Formula; Space group; Case; Theory; Remark; Result
In-Ga-Zn oxide (amorphous, 1:3:6 metal atomic ratio); -; Ga atom (bonded to 4 O at 1.83 to 1.93 Å), quenched, defect-free, sample ID 6; HSE06 on r2SCAN geometries; "such values missed their lab check; a learned potential made the glass"; quadrupole coupling C_Q of ⁷¹Ga 14.8 MHz
amorphous phase of CaMgSi2O6; -; reaction Si-O + HF → Si-F + H-O of one molecule with one Si-O bond, in the pre-reactive complex for attack at Si in 4-fold O coordination, at a typical 1.65 Å bond to a leaving O that links 2 Si at an angle of 121°; r2SCAN+rVV10; "a learned potential made the glass; other bonds change too"; "distance from the attacked Si to the leaving O 1.67 Å; distance from the attacked Si to the molecule's F 3.64 Å; distance from the molecule's F to the transferred H 1.05 Å; distance from the leaving O to the transferred H 1.30 Å"
hydroxylated α-Al2O3(0001), with 15.3 bridging OH per nm²; -; "Hf atom (in C9H24HfN3; bonded to 3 N, and to 3 O of the surface) of the adsorbed product of the step O-H* + Hf(NEtMe)4 → O-Hf(NEtMe)3* + HNEtMe, coverage 0.73 per nm²"; PBEsol ΔSCF on r2SCAN+rVV10 geometries; "not checked against measurements; the product may have lower forms; less sure for a transition metal in a compound"; core-level Hf 4f7/2 binding-energy shift (relative to Hf bonded to 4 N in gaseous Hf(NEtMe)4) -0.81 eV
HfSiO4; I41/amd; Cu on Hf's site, charge -2, spin 1/2, about C2v symmetry, nucleus: Si with 4 O at 1.62 to 1.64 Å, 3.51 Å from the atom with the most spin, mean of 2 alike; HSE06 hybrid DFT; -; "net spin on the atom (in its Voronoi cell) 0.003 electrons; net s spin on the atom (in its PAW sphere) 0.001 electrons; net p spin on the atom (in its PAW sphere) 0.002 electrons; net d spin on the atom (in its PAW sphere) 0.001 electrons"
Ru2Al3; I4/mmm; Hf substituting for Al, energetically preferred site among the inequivalent ones; RPBE on r2SCAN geometries; not checked against measurements; solution energy (against bulk Hf and bulk Al) -0.31 eV
atomic I adsorbed on Si-terminated tetragonal MoSi2(112) precovered with 6.5 Br per nm²; -; 1.24 nm² cell; rev-vdW-DF2; "the surface itself rearranges; the layer has a lower arrangement that the search missed"; "net Bader charge on the adsorbate -0.31 e; work function change on adsorption -0.16 eV; highest harmonic wavenumber of the adsorbate 137 cm-1"
F-terminated Ge(110) (one F per surface Ge atom); -; "etch step (*Ge)GeF3 + H2O(g) → *GeH + GeF3(OH)(g) (H2O breaking the last Ge-Ge back bond; once the site has reacted with 2 F2), A_cell = 1.36 nm²"; RPBE//r2SCAN+rVV10; "not checked against measurements; may include the relief of strain in an etched pit; other bonds change too"; "reaction energy (from the separated reactants to the separated products) -1.32 eV; reaction energy (from the separated reactants to the adsorbed products, before desorption) -0.76 eV; desorption energy of the gaseous product -0.56 eV"
Sb monomer at an A step (square microfacet) on Zn(0001); -; -; transition-state theory on PBEsol with r2SCAN+rVV10's prefactor; "the same calculation in r2SCAN+rVV10 missed its lab check on barriers; only a scale, as the barrier is under 3 kT"; "rate per path of descending the step by exchange (25 °C) 1.7e+11 s⁻¹; rate per path of descending the step by exchange (100 °C) 2.8e+11 s⁻¹; rate per path of descending the step by exchange (250 °C) 5.1e+11 s⁻¹; rate per path of descending the step by exchange (400 °C) 7e+11 s⁻¹"
Ag; Fm-3m; Cd diffusion via vacancies, occupying the Ag lattice site, associated with a missing Ag atom; r2SCAN meta-GGA; not checked against measurements; "migration barrier (in all three dimensions) 0.62 eV; top of the highest hop in which the guest moves (above the lowest guest-vacancy pair) 0.46 eV; solute-vacancy binding energy (positive if they attract) 0.05 eV"
bare Si0.5Ge0.5(100) in the p(2×2) buckled-dimer reconstruction; -; "C atom (in C9H17HfN2; bonded to H, 2 C and Hf; one of 5 alike) of reacted HfCp(NMe2)3 (split into C9H17HfN2 (on Ge) and C2H6N (on Si)), at a coverage of 0.82/nm²"; r2SCAN ΔSCF on r2SCAN+rVV10 geometries; "its lab check passed, but had no case like this; one random arrangement of the alloy; other products may be lower"; core-level C 1s binding energy (from the vacuum level of the adsorbate-free surface, calibrated to one measured line) 289.82 eV
Ru; P6_3/mmc; Cl-H complex (off-center substitutional Cl at the Ru site, interstitial H), 96-site supercell, Cl–H distance 2.37 Å, no shared host neighbors, Cl coordinated by 3 Ru and H by 5 Ru; r2SCAN meta-GGA; "not checked against measurements; may include binding to the vacancy beside Cl"; binding energy (positive if they attract) 0.326 eV
FeSi-type RuSi; P213; interstitial Ag; HSE06 hybrid DFT; "an unsure finite-size correction; a lower state may be missing; spin-orbit coupling matters here, and is left out; less sure for a partly filled d or f shell; a charge may not be stable; this method missed its lab check"; "transition level above valence band (0/-1) 0.49 eV; transition level below conduction band (0/-1) 0.25 eV"
polar o-HfO2 with 6.25% of the cations replaced by Tm and 1.56% of the O sites left vacant as compensation; -; fully relaxed, single Hf30Tm2O63 SQS; DFT-LDA; not checked against measurements; "lattice constant a 5.191 Å; lattice constant b 4.990 Å; lattice constant c 5.023 Å"
Si(100)-2×1 fully covered by Br-Si-Si-Br dimers; -; one impact of a neutral 50 eV Ar atom, angle of incidence 55° (normal = 0°), 1.80 Å from Br 2.1 Å above the top and 1.84 Å from Br 2.1 Å above the top, 0 K, depth below the topmost host atom, negative for positions above it; r2SCAN molecular dynamics; one trajectory, not a mean; "distance from the projectile to its nearest atom (at 26 fs) 2.28 Å; distance from the projectile to its nearest atom (at 30.4 fs) 1.99 Å; distance from the projectile to its nearest atom (at 77.1 fs) 2.25 Å; distance from the projectile to its nearest atom (at 104.2 fs) 1.52 Å; distance from the projectile to its nearest atom (at 133.9 fs) 2.82 Å; distance from the projectile to its nearest atom (at 224.8 fs) 3.73 Å"
NiSi; Pnma; H-O pair, with H interstitial and O substituting off-center for Ni,, MnP prototype, 96-site cell, d = 4.38 Å, non-overlapping host neighbour shells, H neighbours: 3 Ni + 2 Si, O neighbours: 3 Si; r2SCAN meta-GGA; -; "change in the relaxation volume on pairing -0.2 Å³; largest displacement of a host atom 0.32 Å; Bader charge of H -0.28 e; shortest H-Ni distance 1.69 Å; Bader charge of O -1.74 e; shortest O-Si distance 1.73 Å"
a free-standing (100) film of 6 cation layers cut from antipolar orthorhombic (Pbca) ZrO2; -; indexed on a 10.1 × 5.3 × 5.1 Å cell, with 1 × (O replaced by 2 F) on each face per 27 Å² cell; HSE06 on r2SCAN+rVV10 geometries; "not checked against measurements; the bare film is only metastable"; "energy change from the bare film (per O replaced by 2 F, taking up HF and giving off H2O, negative if favorable) -2.420 eV; change in ionisation energy from the bare film (from the bulk band edge, mean of both faces) 1.32 eV"
aminated monoclinic HfO2 (001) carrying 3.8 μ-NH2 per nm² plus 3.8 μ-OH per nm²; -; recoil ejection of H from the surface, single trajectory, H bonded to 1 surface O atom and 1.39 Å lower than the highest atom, given 6.002 eV of kinetic energy along the outward normal, 1.06 nm² supercell, T = 0 K; r2SCAN molecular dynamics; -; "force pulling the H back (at 1.63 fs) 3.94 eV/Å; force pulling the H back (at 3.59 fs) 4.61 eV/Å; force pulling the H back (at 6.4 fs) 2.47 eV/Å; force pulling the H back (at 13.51 fs) -0.06 eV/Å; force pulling the H back (at 23.12 fs) -0.05 eV/Å; force pulling the H back (at 32.08 fs) -0.04 eV/Å"
transfer of one hydrogen atom from CH3CH(CH3)OH* to the surface, leaving CH3C(CH3)OH*, on Mo(110) initially covered with 2.3 EtCp groups/nm²; -; slab cell with a surface area of 1.75 nm²; RPBE//rev-vdW-DF2; the reactant is unbound in this method, so this means little; activation barrier from the adsorbed reactant 1.61 eV
vacant O site in amorphous In–Sn oxide (In:Sn = 5:1); -; mean of the values at the individual sites; r2SCAN meta-GGA; "a learned potential made the glass; probably too shallow; leaves out levels buried in the valence band, so may be too shallow; some of its traps are shallow in r2SCAN, and may ionise in a larger cell"; filled Kohn-Sham defect level relative to the conduction band minimum (charge 0) -0.21 eV
hydrolytic cleavage of the silicon–oxygen bond of the SiO2 model compound Si(OSiH3)F2-OSiH3 by H2O in an aqueous medium; -; neat H₂O, associative path, 4 added explicit H₂O; ωB97M-V/SMD//B3LYP-D4; this method missed its lab check; "gas-phase electronic part of the Gibbs energy barrier at 25 °C -18.4 kJ/mol; continuum solvation part of the Gibbs energy barrier at 25 °C -2.0 kJ/mol; zero-point part of the Gibbs energy barrier at 25 °C 8.4 kJ/mol; thermal enthalpy part of the Gibbs energy barrier at 25 °C -3.5 kJ/mol; entropic (-TΔS) part of the Gibbs energy barrier at 25 °C 60.8 kJ/mol"
hydroxylated wurtzite ZnO(0001), with 5.6 bridging OH per nm²; -; ordered monolayer of the silanetriol C10H7F17O3Si (O-H* + R-Si(OH)3 → O-Si(OH)2R* + H2O, R = 1H,1H,2H,2H-perfluorodecyl); r2SCAN+rVV10 on rev-vdW-DF2 geometries; "this kind of calculation missed its lab check; the polar slab has an unscreened field; the silanes aren't cross-linked; at one density or more, protons moved, so the layer isn't quite the equation's product; at one density or more, includes a rearrangement of the surface"; packing density with the lowest energy per molecule (out of 2.22, 2.77 and 3.7) 2.77 molecules/nm²
In-Ga-Zn oxide (amorphous, 3:1:2 metal atomic ratio); -; "Zn atom (bonded to 4 O; to 5 O without the defect; 2.47 Å from the defect) at an O vacancy holding two H (charge +2; as one H on metal and a hydroxyl; the missing O was bonded to 4 In; nearest metals In at 2.1 Å, In at 2.3 Å, In at 2.3 Å, In at 2.6 Å and Ga at 3.5 Å)"; r2SCAN meta-GGA; "such values missed their lab check; a learned potential made the glass"; "quadrupole coupling C_Q of ⁶⁷Zn -21.7 MHz; field-gradient asymmetry η 0.35"
CuAl2; I4/mcm; randomly placed Rh atoms on Cu sites, 2.9 per 100 lattice sites, or 9% of the Cu sites; r2SCAN on PBEsol geometries; -; "rough share of the projected density of states at the Fermi level (on Cu) 47 %; rough share of the projected density of states at the Fermi level (on Al) 42 %; rough share of the projected density of states at the Fermi level (on Rh) 10 %"
amorphous Ga2O3; -; "O atom (bonded to 3 Ga; 2.80 Å from the defect) at an O vacancy holding one H (charge -1; as H on metal; the missing O was bonded to 3 Ga; nearest metals Ga at 1.7 Å, Ga at 1.7 Å, Ga at 2.0 Å, Ga at 3.3 Å and Ga at 3.3 Å)"; LAK on r2SCAN geometries; "such values missed their lab check; a learned potential made the glass; metals trap two of the electrons"; quadrupole coupling C_Q of ¹⁷O 3.39 MHz